When the (11-20) facet of Mn4AlSnC2 (#187) (7.3 Å slab) is calculated with DFT (PBEsol) (remark: not the ground state), the E_surf is 1.9 J m⁻².